{"formula": "PtAl", "sg": "P213, no. 198", "case": "freestanding 1.2-nm-diameter nanowire oriented along the [100] direction, 38-atom Al19Pt19 repeat unit", "xc": "PBEsol on rescaled r2SCAN geometries", "remark": "this method missed its lab check on elements' work functions", "Φ [eV]": 4.78}
{"formula": "initially bare Ni(111), after adsorbing 14.4 Cl per nm²", "case": "0.62 nm² cell", "xc": "rev-vdW-DF2//r2SCAN+rVV10", "remark": "a rebuilt layer, which a real surface needn't reach; its electronic state is in doubt; r2SCAN+rVV10 missed its lab check on level shifts", "electron work function [eV]": 6.22, "change in work function from the unmodified surface [eV]": 0.88}
{"formula": "Au", "sg": "Fm-3m, no. 225", "case": "freestanding 0.73 nm (110) film, 5 ML thick", "xc": "DFT (r2SCAN)", "remark": "this method missed its lab check on elements' work functions", "Φ [eV]": 5.00}
{"formula": "an adlayer of NH2 on Si-terminated Mo5Si3(110)", "case": "1.01 nm² cell", "xc": "rev-vdW-DF2", "work function at a coverage of 8.0 per nm² [eV]": 3.07, "average net Bader charge on each adsorbate at 8.0 nm^-2 [e]": -0.64, "work function at a coverage of 14.9 per nm² [eV]": 2.46, "average net Bader charge on each adsorbate at 14.9 nm^-2 [e]": -0.69}
{"formula": "pseudomorphically strained Fe thin film on face-centered cubic Co(110)", "case": "2 ML coverage", "xc": "r2SCAN+rVV10", "electron work function [eV]": 3.86, "shortest interfacial bond length to substrate Co [Å]": 2.53, "mean Bader charge per first-layer atom [e]": 0.05, "surface-layer spin moment per atom, magnitude, from Hirshfeld analysis [Bohr magnetons]": 3.20, "d-band center of the topmost atomic layer (EF = 0) [eV]": -1.50}
{"formula": "NiSi", "sg": "Pnma, no. 62", "case": "freestanding 0.74-nm-diameter nanowire oriented along the [001] direction, 20-atom Ni10Si10 repeat unit", "xc": "PBEsol on rescaled r2SCAN geometries", "remark": "this method missed its lab check on elements' work functions; partly reconstructed from the ideal cut", "Φ [eV]": 4.66}
{"formula": "Pd2Si", "sg": "P-62m, no. 189", "case": "freestanding 1.12 nm (10-10) film, 14 atomic layers thick, Pd surface and Si subsurface layers on each side, 0.34 Å apart before relaxation", "xc": "RPBE on rescaled r2SCAN geometries", "remark": "this method missed its lab check on elements' work functions", "Φ [eV]": 4.52}
{"formula": "RuAl", "sg": "Pm-3m, no. 221", "case": "freestanding 2.95 nm (110) film, 14 layers of atoms, upper face decorated with ordered nitrogen adatoms at an areal density of 7.9 nm⁻²", "xc": "DFT (r2SCAN)", "remark": "this method missed its lab check on elements' work functions; magnetic here, unlike the bulk, perhaps spuriously", "average work function of the top and bottom surfaces [eV]": 5.27}